Simulation summary

crystal, space group, system, method, remark, result
Ti₂CSb (112̄0) surface, No. 166, film thickness 4.8 Å, HSE06, -, electronic density of states near the Fermi level (within about 0.2 eV) 0.508 states/eV per atom
Y7Pd2S2, Imm2, "(010) surface, 14.9 Å film", r2SCAN+SOC, -, electronic density of states near the Fermi level (within about 0.2 eV) 1.042 states/eV per atom
ZrRhGa, P-62m, "(10-10) surface, 18.7 Å film", r2SCAN+SOC, -, electronic density of states near the Fermi level (within about 0.2 eV) 0.593 states/eV per atom
Al₂CeGe₂ (101̄1) surface, No. 164, film thickness 9.7 Å, PBEsol, -, electronic density of states near the Fermi level (within about 0.2 eV) 1.696 states/eV per atom; spin polarization near the Fermi level 70.57 %; largest local spin magnetic moment μ_spin 0.827 μ_B
ScYAs (101) surface, No. 129, film thickness 10.8 Å, r2SCAN+SOC, -, electronic density of states near the Fermi level (within about 0.2 eV) 1.130 states/eV per atom
ZnZr₆Sb₂ (101̄0) surface, No. 189, film thickness 19.8 Å, r2SCAN+SOC, -, electronic density of states near the Fermi level (within about 0.2 eV) 0.793 states/eV per atom
Pd4Ag5, I4/mmm, "(001) surface, 6.0 Å film", LDA, doubtful, electronic density of states near the Fermi level (within about 0.2 eV) 0.575 states/eV per atom
TaFeGe, Pnma, "(010) surface, 7.6 Å film", r²SCAN, -, electronic density of states near the Fermi level (within about 0.2 eV) 0.566 states/eV per atom; spin polarization near the Fermi level -1.68 %; largest local spin magnetic moment μ_spin 2.751 μ_B
Al₅CuPtCo (110) surface, No. 99, film thickness 10.0 Å, HSE12s, -, electronic density of states near the Fermi level (within about 0.2 eV) 0.286 states/eV per atom; spin polarization near the Fermi level 2.63 %; largest local spin magnetic moment μ_spin 1.831 μ_B
BiInAu (112̄0) surface, No. 186, film thickness 6.7 Å, PBEsol, doubtful, electronic density of states near the Fermi level (within about 0.2 eV) 0.536 states/eV per atom
Nb₂Ta₃C₅ (010) surface, No. 71, film thickness 8.9 Å, HSE06, -, electronic density of states near the Fermi level (within about 0.2 eV) 0.226 states/eV per atom
Cr5Ir, P4/mmm, "(110) surface, 8.0 Å film", PBEsol, doubtful, electronic density of states near the Fermi level (within about 0.2 eV) 1.188 states/eV per atom; spin polarization near the Fermi level 19.60 %; largest local spin magnetic moment μ_spin 1.595 μ_B
Cu₄Au, No. 139, -, HSE06, -, electronic density of states near the Fermi level (within about 0.2 eV) 0.223 states/eV per atom
FeZr₂Si₂, No. 127, -, r²SCAN, -, electronic density of states near the Fermi level (within about 0.2 eV) 0.631 states/eV per atom
MgAg3, P63/mmc, "(0001) surface, 7.1 Å film", r2SCAN+SOC, -, electronic density of states near the Fermi level (within about 0.2 eV) 0.390 states/eV per atom
Ag₂AuPt (010) surface, No. 12, film thickness 4.2 Å, PBEsol, doubtful, electronic density of states near the Fermi level (within about 0.2 eV) 0.517 states/eV per atom
AuTa₈ (001) surface, No. 139, film thickness 3.4 Å, r²SCAN, -, electronic density of states near the Fermi level (within about 0.2 eV) 1.221 states/eV per atom
CoScBN (100) surface, No. 129, film thickness 6.6 Å, HSE06, -, electronic density of states near the Fermi level (within about 0.2 eV) 0.212 states/eV per atom
Mo₄W₂Nb (110) surface, No. 69, film thickness 6.4 Å, MVS, -, electronic density of states near the Fermi level (within about 0.2 eV) 0.836 states/eV per atom
PtCoW (010) surface, No. 44, film thickness 9.2 Å, r²SCAN, -, electronic density of states near the Fermi level (within about 0.2 eV) 0.879 states/eV per atom; spin polarization near the Fermi level -21.25 %; largest local spin magnetic moment μ_spin 1.915 μ_B
SnNiMn (110) surface, No. 216, film thickness 10.2 Å, PBEsol, -, electronic density of states near the Fermi level (within about 0.2 eV) 0.588 states/eV per atom; largest local spin magnetic moment μ_spin 3.738 μ_B
Te (311) surface, No. 221, film thickness 9.5 Å, PBEsol, doubtful, electronic density of states near the Fermi level (within about 0.2 eV) 0.439 states/eV per atom
ZrAuGa, P63mc, "(11-20) surface, 4.4 Å film", optPBE-vdW, doubtful, electronic density of states near the Fermi level (within about 0.2 eV) 0.930 states/eV per atom
SnInSb (112̄0) surface, No. 160, film thickness 8.5 Å, mBEEF, -, electronic density of states near the Fermi level (within about 0.2 eV) 0.280 states/eV per atom